Simulation summary

- monoclinic Ga₂O₃, Li incorporated on the Ga sublattice complexed with Sn incorporated on the Ga sublattice (LiGa–SnGa), charge 0, spin 1/2, on the Ga site with 6 O at a mean 2.00 Å and the Ga site with 6 O at a mean 2.00 Å, about C1 symmetry, nucleus: Ga with 4 O at 1.81 to 1.90 Å, 1.9 Å from the atom with the most spin: PBEsol on HSE06 geometries quadrupole coupling eQVzz/h of ⁶⁹Ga 17.2 MHz, net spin on the atom (in its Voronoi cell) -0.003 electrons
- RuSi in Pm-3m, in shear on (112) along [11-1], other stresses relaxed: DFT-PBEsol (remark: the same calculation in r2SCAN missed its lab check; in r2SCAN an instability sets in before the peak) ideal shear strength (first peak of the true stress) 19.7 GPa
- non-crystalline Al₂O₃ layer over a non-crystalline InGaZn₄O₇ underlayer, Zn on Al's site (charge -1; 5.2 Å into the amorphous Al2O3 from the interface; nearest its centre are Zn at 0.0 Å, O at 1.9 Å and O at 1.9 Å) in a stack: PBEsol on HSE06 geometries (remark: atoms' shifts narrowly missed their lab check; one small model of the interface) initial-state O 1s binding-energy shift caused by the defect (one atom 1.9 Å from the defect's centre, the lower in value of 2 sorts there) -0.93 eV, initial-state O 1s binding-energy shift caused by the defect (one atom 1.9 Å from the defect's centre, the higher in value of 2 sorts there) -0.86 eV, initial-state O 1s binding-energy shift caused by the defect (mean over 2 atoms 2.0 Å from the defect's centre) -0.61 eV, initial-state Al 2p binding-energy shift caused by the defect (one atom 2.7 Å from the defect's centre) -0.75 eV, initial-state O 1s binding-energy shift caused by the defect (one atom 2.9 Å from the defect's centre) -0.27 eV, initial-state Al 2p binding-energy shift caused by the defect (mean over 2 atoms 3.0 Å from the defect's centre) -0.56 eV
- (011̄2) surface of α-AlF₃ at its pentacoordinate site, ligand transfer F* + Ga(NMe2)3 → NMe2* + GaF(NMe2)2, which hands NMe2 to a top Al atom (originally bonded to 5 F), periodic surface cell, 1.92 nm² in area: rev-vdW-DF2//r²SCAN+rVV10 (remark: not checked against measurements) adsorption energy before reaction (negative if bound) -2.87 eV, reaction energy (from the separated reactants to the adsorbed products, before desorption) -1.94 eV, reaction energy (from the separated reactants to the separated products, in the surface's lowest form found) 0.47 eV
- bond-breaking step IrCl(CO)₃* → Ir(CO)₃* + Cl* on zinc-precovered iridium (111), 15.5 Zn nm⁻², slab area 1.03 × 10⁻¹⁴ cm² per cell: r²SCAN+rVV10//rev-vdW-DF2 (remark: the same calculation in rev-vdW-DF2 missed its lab check on clean surfaces' barriers; it may split as it lands; DFT didn't follow the whole path) activation barrier from the adsorbed reactant 0.19 eV
- oxygen vacancy near the interface of silicon (110) with SiO₂, distance to interface 2 = 2.6 Å, in a-SiO₂, Si coordination number 2: HISS (remark: one site in one model; one charge is only metastable; its rebonding leaves an atom further out short of a bond; the same calculation in HSE06 missed its lab check) transition level above valence band of Si (+2/0) -0.27 eV
- wurtzite GaN in #186, Mn incorporated on the Ga sublattice complexed with an interstitial Be atom (Mn_Ga–Beᵢ), charge +1, Cs symmetry, local vibrational mode: the 3rd highest of 7, mostly of atoms other than the defect's Be, in a phonon gap: HSE06 at r²SCAN's lattice (remark: its lab check passed, but had no case like this) harmonic wavenumber 517 cm-1
- 6-layer WSe₂ in AbA CaC BcB CaC AbA BcB stacking, bottom-up stacking notation, uppercase anions: HSE06 on r²SCAN+rVV10 geometries (remark: not checked against measurements) share of the conduction band minimum on layer 5 from the bottom 9 %, share of the conduction band minimum on layer 6 from the bottom 2 %
- non-crystalline In-Zn oxide of metal composition In:Zn = 2:1, O atom (of a hydroxyl; neighbours Zn at 2.05 Å (which has 4 O), In at 2.21 Å (6 O), Zn at 2.30 Å (5 O); H at 0.996 Å; 1.0 Å from the defect) at interstitial H (charge +1; as a hydroxyl; nearest metals Zn at 2.4 Å, In at 2.7 Å, In at 2.7 Å, Zn at 2.8 Å and In at 2.9 Å), broadened by 1 eV, energy scale aligned to the experimental peak of ZnO: LAK with a full core hole on r²SCAN geometries (remark: such values missed their lab check; a learned potential made the glass; includes a lasting rearrangement of the glass) onset of the O K-edge absorption (where the cross-section reaches 0.25 Mb) 533.62 eV, centroid of the O K-edge absorption (over 528 to 548 eV) 539.16 eV, peak energy of the O K-edge absorption (1st of 2 peaks) 536.1 eV, peak energy of the O K-edge absorption (2nd of 2 peaks) 538.9 eV
- monoclinic O₂Zr in #14, Cl incorporated on the O sublattice complexed with Y incorporated on the Zr sublattice (ClO–YZr), charge -1, spin 1/2, on the O site with 3 Zr at a mean 2.09 Å, about C1 symmetry, nucleus: Y with 6 O at 2.16 to 2.35 Å and 1 Cl at 2.67 Å, part of the defect, 3.65 Å from the atom with the most spin: PBEsol on HSE06 geometries (remark: hardly checked against measurements for such a metal; the isotropic part lacks core polarization) isotropic ⁸⁹Y hyperfine coupling a 0.33 MHz, axial ⁸⁹Y hyperfine coupling b (A∥ = a + 2b) 0.08 MHz
- hexagonal La₂O₃ in #164, Zr incorporated on the La sublattice complexed with an O vacancy (ZrLa–VO), charge -2, spin 3/2, on the O site with 4 La at a mean 2.39 Å, about C3v symmetry, nucleus: Zr with 3 O at 2.06 Å, part of the defect, 3.42 Å from the atom with the most spin: DFT-HSE06 (remark: hardly checked against measurements for such a metal; the isotropic part is numerically unsure by about 3 MHz; the isotropic part lacks core polarization) isotropic ⁹¹Zr hyperfine coupling a 55.0 MHz
- intermediate in the aqueous cleavage of the Si-H bond of SiH2(SiH3)-H (a cluster model of silicon) by NH2O⁻, 3 further explicit waters, etchant at 1 mol/L, associative path; at this point: adduct: ωB97M-V/SMD//B3LYP-D4 Si-H Wiberg bond order (bond to the leaving group) 0.78, intrinsic atomic orbital charge on the central Si 0.51 e, intrinsic atomic orbital charge on the leaving H -0.28 e, Si-O Wiberg bond order (new bond) 0.33
- reaction Ru(PhEt)(chd)(g) + 1/2 O2(g) → Ru(s) + PhEt(g) + C6H6(g) + H2O(g), PhEt: ethylbenzene, chd: 1,3-cyclohexadiene: optB88-vdW//rev-vdW-DF2 (remark: this method missed its lab check, putting depositions too far uphill) electronic reaction energy -3.49 eV, reaction free energy with each gas at 1 bar (200 °C) -4.74 eV, reaction free energy with each gas at 1 bar (300 °C) -4.99 eV, reaction free energy with each gas at 1 bar (400 °C) -5.23 eV
- wet-etch step in which H₃PO₄ in water breaks the Ge-Se bond of the GeSe cluster model GeH₂(OH)-SeGeH₃, direct reaction in 1 M etchant without forming an adduct, 3 extra explicit solvent waters: r²SCAN-D4/SMD//B3LYP-D4 (remark: this method missed its lab check; the change with temperature is unreliable; rough, as its top isn't a saddle) log10 of the Eyring rate per bond in s⁻¹ (80 °C, 1 mol/L of etchant) 0.3, log10 of the Eyring rate per bond in s⁻¹ (160 °C, 1 mol/L of etchant) 0.7
- tetragonal (P42/nmc) ZrO₂ co-doped with 6.25 at.% Sc and 3.12 at.% W (cation basis), zero pressure, one Zr₂₉Sc₂WO₆₄ SQS: DFT-PBEsol (remark: not checked against measurements; the cell is held, and may deform if free) mean optical permittivity 5.60
- rock-salt MgO supercell with 6 of its 16 Mg atoms replaced by Be, one quasirandom arrangement, vanishing stress tensor, sp. gr. P1: r²SCAN+rVV10 (remark: not checked against measurements; the rock-salt cell is probably only metastable; the rock-salt cell is far from its ideal form) effective coordination number of Mg 4.3, largest displacement of Mg from its ideal site 0.98 Å
- non-crystalline Ga-Zn oxide of metal composition Ga:Zn = 1:5, Zn atom (bonded to 4 O; to 5 O without the defect; 2.77 Å from the defect) at interstitial H (charge -1; as H on metal; nearest metals Zn at 1.6 Å, Zn at 1.6 Å, Zn at 2.8 Å, Zn at 2.9 Å and Zn at 3.2 Å): HSE06 on r²SCAN geometries (remark: such values missed their lab check; a learned potential made the glass; usually not the lowest form at this charge; includes a lasting rearrangement of the glass; the sign means little, as η is near 1) quadrupole coupling C_Q of ⁶⁷Zn -27.7 MHz
- CoCp2 adsorbed on chlorinated monoclinic HfO2(-111), with 2.3 terminal Cl and 6.9 bridging Cl per nm², 0.76 intact molecules per nm²: r²SCAN+rVV10 (remark: the gap nearly closes, so it's sensitive to the cell and method) shortest nonbonded distance from adsorbate H to surface Cl 2.72 Å, largest change in Co-C bond length on adsorption -0.055 Å, largest change in C-C bond length on adsorption 0.017 Å
- the aqueous cleavage of the Si-O bond of Si(OH)3-OH by water, 6 further explicit waters, in pure water, associative path: r²SCAN-D4/SMD//B3LYP-D4 (remark: this method missed its lab check) Gibbs energy of the reactant complex relative to the separated reactants (25 °C) -2.2 kJ/mol, Gibbs energy of the first intermediate relative to the separated reactants (adduct, 25 °C) 60.7 kJ/mol, Gibbs energy of the second transition state relative to the separated reactants (2 H transfers, 25 °C) 61.3 kJ/mol, Gibbs energy of the second intermediate relative to the separated reactants (adduct, 25 °C) 48.1 kJ/mol, Gibbs energy of the third transition state relative to the separated reactants (Si-O breaks, 25 °C) 49.1 kJ/mol, Gibbs energy of the product complex relative to the separated reactants (25 °C) 2.2 kJ/mol
- gas-phase dissociative electron attachment e⁻ + WHEt5 → WHEt4⁻ (rearranged) + C2H5: B2GP-PLYP-D3(BJ)//ωB97X-D3(BJ) (remark: not checked against measurements; a ground state's spin is unsure) thermochemical threshold energy at 0 K 1.03 eV
- second intermediate in the aqueous cleavage of the Si-Si bond of Si(SiH₃)F₂-SiH₃ (a cluster model of silicon) by F⁻, 4 further explicit waters, etchant at 1 mol/L, associative path; at this point: with the bond broken and a new group on the center: ωB97M-V/SMD//B3LYP-D4 intrinsic atomic orbital charge on the central Si 1.65 e, intrinsic atomic orbital charge on the leaving Si -0.28 e
- amorphous InGaZnO_x (In/Ga/Zn molar ratio 3/1/1), H atom (neighbours Ga at 1.58 Å (which has 3 O), In at 2.23 Å (4 O); nearest O at 2.29 and 2.47 Å) at an O vacancy with one H 3.0 Å away (charge 0; as H on metal; the missing O was bonded to 2 In, 1 Ga and 1 Zn; the metals nearest to the vacant site are In at 2.0 Å, In at 2.1 Å, In at 2.5 Å, Zn at 2.6 Å and Ga at 3.2 Å): DFT-r2SCAN (remark: not checked against measurements; a learned potential made the glass; this form is never the stable one in HSE06) isotropic ¹H hyperfine coupling 51.4 MHz, principal ¹H hyperfine value (smallest in size) 49.6 MHz, principal ¹H hyperfine value (middle in size) 51.3 MHz, principal ¹H hyperfine value (largest in size) 53.3 MHz
- silicon adatom on a single layer of InSe in vacuum, with no substrate: dielectric-dependent range-separated hybrid r²SCAN (remark: the same atoms are lower as another defect; such values missed their lab check) transition level above valence band (+1/0) 1.74 eV, transition level below conduction band (+1/0) 1.44 eV, transition level relative to the vacuum level (+1/0) -5.21 eV, transition level above valence band (0/-1) 2.47 eV, transition level below conduction band (0/-1) 0.70 eV, transition level relative to the vacuum level (0/-1) -4.47 eV
- O vacancy in the interfacial region of orthorhombic HfO₂(100) on amorphous SiO₂, 1.8 Å into the orthorhombic HfO2 from interface 1, total charge 0, reaction: the O vacancy + H2 → 2 H on its cations: r²SCAN + transition-state theory with a kT/h prefactor (remark: one path at one site in one model; an end point may not be fully relaxed; more than one step, with one saddle converged; not checked against measurements) log10 of the zero-point-corrected forward rate per second (at 125 °C) 8.3, log10 of the zero-point-corrected forward rate per second (at 400 °C) 10.4
- acetic acid adsorbed on bare Ge(111), with adatoms and rest atoms (2×2), coverage 0.60 per nm², intact: rev-vdW-DF2//r²SCAN+rVV10 (remark: the same calculation in r2SCAN+rVV10 missed its lab check; at best metastable, as a reacted form is lower in r2SCAN+rVV10) adsorption energy (negative if bound) -0.40 eV
- (101) surface of α-cristobalite SiO₂ with OCH₃ at a coverage of 4.9 nm⁻², C atom (in CH3; bonded to 3 H, and to C of the surface) of reacted InMe3 (split into C2H6In (on O) and C2H6 (with CH3 from the slab, with no bond to the surface)), at a coverage of 0.61/nm²: HSE06 ΔSCF on r²SCAN+rVV10 geometries (remark: its lab check passed, but had no case like this; other products may be lower) core-level C 1s binding energy (from the vacuum level of the adsorbate-free surface, calibrated to one measured line) 289.70 eV
- Si(NH₂)(OH)₂-NHSiH₃ + 2 HF reaction in water (Si–N cleavage, silicon nitride cluster model), associative mechanism, 3 additional explicit waters, preformed etchant complex at 1 mol/L: LC-ωPBE-D3(BJ)/SMD//B3LYP-D4 (remark: this method missed its lab check) Gibbs energy of the reactant complex relative to the separated reactants (25 °C) -11.7 kJ/mol, Gibbs energy of the first transition state relative to the separated reactants (Si-F forms and H transfer, 25 °C) 9.6 kJ/mol, Gibbs energy of the first intermediate relative to the separated reactants (adduct, 25 °C) -39.3 kJ/mol, Gibbs energy of the second transition state relative to the separated reactants (2 H transfers, 25 °C) -17.9 kJ/mol, Gibbs energy of the second intermediate relative to the separated reactants (adduct, 25 °C) -54.4 kJ/mol, Gibbs energy of the product complex relative to the separated reactants (25 °C) -87.3 kJ/mol
- theta-Al₂O₃, Ga incorporated on the Al sublattice complexed with an Al vacancy (GaAl–VAl), charge -2, spin 1/2, on the Al site with 4 O at a mean 1.77 Å and the Al site with 4 O at a mean 1.77 Å, about C1 symmetry, nucleus: Ga with 4 O at 1.82 to 1.88 Å, part of the defect, 6.04 Å from the atom with the most spin: r²SCAN on HSE06 geometries (remark: the isotropic part lacks core polarization; in a test radical the isotropic part was over 25% off the all-electron value) isotropic ⁶⁹Ga hyperfine coupling a -0.28 MHz, axial ⁶⁹Ga hyperfine coupling b (A∥ = a + 2b) 0.08 MHz
- O_i near the o-Hf₀.₅Zr₀.₅O₂(100)/a-SiO₂ interface, amorphous SiO₂ layer, 1.0 Å away from interface 2, bonded to 1 oxygen when the charge is +2, and to 1 hafnium and 1 silicon when it is -2: DFT-HSE06 (remark: one site in one model; the defect moves or rebonds away from this site; its depth differs with its charge; this method missed its lab check) isotropic O-17 hyperfine coupling of the atom with the most spin (charge state +2) -41.8 MHz
- glassy Hf₂Si₂O₅N₂, reaction Hf-N + HCl → Hf-Cl + H-N of one molecule with one Hf-N bond, at one Hf–N bond (2.12 Å) chosen for its low-lying transition state, where the attacked Hf has 3 O and 2 N neighbors and the leaving N has 1 Si and 2 Hf, at 99° and 135° to the bond: PBE0-D3(BJ) on r²SCAN+rVV10 geometries (remark: barely checked against measurements; a learned potential made the glass; probably about 0.2 eV too low, to judge by coupled cluster on molecules; the search is unsure in glasses with a metal; the attacked bond doesn't fully break) transition-state energy (relative to the free gas and the empty glass) 0.74 eV, activation barrier (from the molecule's lowest state beside the bond) 0.47 eV
- cubic Al₂Au in #225, anti-site disordering, LRO parameter 0.00, ordered = 1, random = 0: LDA on PBEsol geometries (remark: the lattice partly rebuilt itself on relaxing; a cell changed shape, which a film might not allow; not fully relaxed) density of states at the Fermi level 0.31 states/(eV atom), energy above the perfect crystal 0.290 eV/atom
- Mn in bcc Mo (at the Σ7 (321)[1̄11] STGB), taking the place of molybdenum atoms, 5.38 solute atoms per square nanometre: DFT (LDA) (remark: the solute changed the boundary's structure; the functionals differ on the solute's moment) magnetic moment of the Mn solute 0.71 μB